DFT results

Calculations on Fe3Si on diamond(001) with r²SCAN yield an interface energy of 4.63 J/m^2.